Crystal & Symmetry & System & Theory & Remark & Result \\
\hline
intermetallic CaAu$_{2}$In$_{2}$ & I4/mmm, No. 139 & - & HSE12 & - & DOS near E$_{F}$ (about ±0.2 eV) 0.431 states/eV per atom \\
CrB-type VB & - & ε$_{biax}$ = -1.2% in the (100) plane & optB88-vdW & - & DOS near E$_{F}$ (about ±0.2 eV) 0.305 states/eV per atom; average v$_{F}$ 3.925 10⁵ m/s; E(ε) − E(0) 5.135 meV per atom; mean in-plane stress (negative in compression) -7.710 GPa \\
MnInAl & P42/mmc & - & AM05 & not the ground state & DOS near E$_{F}$ (about ±0.2 eV) 0.522 states/eV per atom; spin polarization near E$_{F}$ -10.65 %; largest atomic spin magnetic moment 1.736 μB \\
manganese tin sulfide (Mn$_{2}$SnS$_{4}$) & Cmmm, No. 65 & [010]–[100] shear strain: +0.75% & DFT (LDA) & - & DOS near E$_{F}$ (about ±0.2 eV) 0.154 states/eV per atom; largest atomic spin magnetic moment 4.326 μB; E(ε) − E(0) 0.131 meV per atom; tangential stress 0.313 GPa \\
titanium indium tin carbide (Ti$_{4}$InSnC$_{2}$) & P$\bar{6}$m2, No. 187 & - & AM05 & - & DOS near E$_{F}$ (about ±0.2 eV) 0.376 states/eV per atom \\
CuAg3In2 & P2/m & - & SOGGA11 & - & DOS near E$_{F}$ (about ±0.2 eV) 0.328 states/eV per atom \\
Mg4LaY & F-43m & - & MS-PBEl & - & DOS near E$_{F}$ (about ±0.2 eV) 1.017 states/eV per atom \\
CuAu2AsTe4 & I-42m & - & r2SCAN+SOC & - & DOS near E$_{F}$ (about ±0.2 eV) 0.413 states/eV per atom \\
ordered W$_{0.5}$Mo$_{0.5}$Rh & Pmm2, No. 25 & - & DFT-PBEsol & - & DOS near E$_{F}$ (about ±0.2 eV) 0.738 states/eV per atom; Hill shear modulus 157.3 GPa; Young's modulus (Voigt–Reuss–Hill average) 403.4 GPa; direction-averaged ω$_{p}$ 6.713 eV; mean ρ$_{0}$ × λ over crystal directions 6.718 10⁻¹⁶ Ω m²; Voigt-Reuss-Hill Poisson ratio ν$_{VRH}$ 0.282 \\
intermetallic Ca$_{3}$Ag$_{2}$Al & P4/mmm, No. 123 & - & DFT (LDA) & - & DOS near E$_{F}$ (about ±0.2 eV) 0.645 states/eV per atom \\
gold copper silicide (AuCu$_{6}$Si) & P$\bar{6}$m2, No. 187 & - & DFT-HSE06 & doubtful & DOS near E$_{F}$ (about ±0.2 eV) 0.249 states/eV per atom \\
Sn2GeSi & Fmm2 & -1.5% biaxial strain in the (100) plane & DFT (LDA) & - & DOS near E$_{F}$ (about ±0.2 eV) 0.124 states/eV per atom \\